Calculated properties

We ran r2SCAN on tin at the aluminum position in cubic intermetallic ScAl (Pm-3m, no. 221) and found that its Sn Bader charge is -1.69 e, its magnetic moment on the Sn atom is 0 μ_B, its Ω_rel is 6.8 Å³, its minimum Sn-Sc distance is 2.96 Å and its minimum Sn-Al distance is 3.41 Å. When a Sn atom (in C4H12N2Sn; bonded to 2 N, and to 4 O of the surface) of the adsorbed product of the step O-H* + O-Sn(NMe2)3* → (O)2Sn(NMe2)2* + HNMe2 (earlier: Sn(NMe2)4 binds at O-H and loses NMe2 as HNMe2) on hydroxylated β-Ga2O3(010) surface with 5.8 terminal and 5.8 bridging OH groups per nm² (adsorbed at an areal density of 0.73/nm²) is calculated with r2SCAN on r2SCAN+rVV10 geometries (remark: the product may have lower forms), the Bader effective charge of tin in the ground state is 2.38 e, the net Bader charge of the core-ionized tin atom, core-hole charge included is 2.63 e and the Bader electron gain ΔN of the adsorbate in response to core ionization (overestimates the transferred charge) is 0.35. We ran r2SCAN on cleavage through a sheet of Sn on Rh sites in the (111) plane of Rh (Fm-3m) (4.0 Sn per nm² or 1 per 4 primitive cells of the plane, neutral cell, cut between atomic planes 2.19 Å apart, with Sn on the relaxed surface after cleaving) and found that its Sn Bader charge is 0.67 e, its minimum Sn-Rh distance is 2.721 Å and its signed perpendicular distance Δz of Sn above the outermost atom of the host is 0.43 Å. We ran r2SCAN on vacancy-mediated tin diffusion in cubic niobium carbide (NbC) (Fm-3m, no. 225) (on the Nb sublattice, in a pair with one Nb vacancy) and found that its Bader charge on Sn in the most stable configuration is 1.77 e, its magnetic moment of Sn in the lowest-energy state is 0 μ_B, its relaxation volume in the lowest-energy state is 0.9 Å³ and its minimum Sn-C distance in the ground state is 2.22 Å. We ran r2SCAN on vacancy-mediated tin diffusion in cubic intermetallic Mo3Al (Pm-3n, no. 223) (on the Mo sublattice, in a pair with one Mo vacancy) and found that its q_Bader(Sn) at the transition state is -0.53 e, its m_Sn at the TS is 0 μ_B, its relaxation volume at the saddle point is 5.9 Å³, its minimum Sn-Mo distance at the transition state is 2.66 Å and its minimum Sn-Al distance at the transition state is 2.75 Å. When vacancy-mediated tin diffusion in hexagonal Os (P6_3/mmc, no. 194) (on the Os sublattice, in a pair with one Os vacancy) is calculated with r2SCAN, the Bader charge on Sn in the most stable configuration is 0.84 e, the magnetic moment of Sn in the lowest-energy state is 0 μ_B, the relaxation volume in the lowest-energy state is 1.0 Å³ and the minimum Sn-Os distance in the ground state is 2.68 Å. We ran r2SCAN on r2SCAN+rVV10 geometries on a Sn atom (in C6H18N3Sn; bonded to 3 N, and to O of the surface) of the adsorbed product of the step O-H* + Sn(NMe2)4 → O-Sn(NMe2)3* + HNMe2 on Ge(100)(2×1) with 0.5 ML OH and 0.5 ML H paired on each dimer, with OH confined to one side of the row (adsorbed at an areal density of 0.78/nm²) (remark: the product may have lower forms) and found that its Bader effective charge of tin in the ground state is 2.17 e. We ran r2SCAN on an Sn atom inserted into amorphous SiBCN containing 8% H (defect charge 0, ensemble average over cells) (remark: the glass is a bond-switching model; the guest binds to a flaw of the glass in some cells) and found that its Bader charge of Sn in the initial state of the migration is 1.14 e, its M_tot at the migration IS is 0.0 μ_B, its closest-atom distance from Sn at the starting site for migration is 2.20 Å and its strain energy of the amorphous host at the initial state of the hop is 2.20 eV. We ran r2SCAN on Sn_i migration in cubic hafnium carbide (HfC) (Fm-3m, no. 225) and found that its Bader charge on Sn in the most stable configuration is -0.47 e, its magnetic moment of Sn in the lowest-energy state is 0 μ_B, its relaxation volume in the lowest-energy state is 26.8 Å³, its minimum Sn-C distance in the ground state is 2.19 Å and its minimum Sn-Hf distance in the ground state is 2.57 Å.